* chromium at the coincidence-lattice interface of rhodium (111) with the (0001) face of β-phase Si3N4, one solute atom per 1.56 nm², with Si3N4 strained 2% and 2% to fit a 25:3 surface-cell match at 30° rotation: DFT-r2SCAN (remark: not checked against measurements; an idealized interface, with no sites tried inside the Si3N4; the host has moments that may be an artifact; the fracture surfaces are metastable) ΔE_seg (free surface) for a solute moving from a bulk Rh substitutional site onto the Rh fracture surface, negative if bound -0.30 eV
* Ni segregant at the N-terminated Rh(111)/TiN(111) coincidence interface, one solute atom per 1.00 nm², with TiN strained -0.4% and -0.4% to fit a 16:13 surface-cell match at 13.9° rotation: DFT-r2SCAN (remark: not checked against measurements; an idealized interface, with no sites tried inside the TiN; the host has moments that may be an artifact) ΔE_seg (free surface) for a solute moving from a bulk Rh substitutional site onto the Rh fracture surface, negative if bound -0.22 eV
* Rh(111)/Si-terminated 3C-SiC(111) coincidence interface containing Zn, one solute atom per 0.75 nm², with SiC strained 0.7% and 0.7% to fit a 4:3 surface-cell match at 30° rotation: DFT-r2SCAN (remark: not checked against measurements; an idealized interface, with no sites tried inside the SiC; the conductor would break within itself first; includes a transfer of charge that parted faces wouldn't have) free-surface segregation energy of a substitutional solute in bulk rhodium, segregated to the SiC fracture surface (negative if bound) -0.03 eV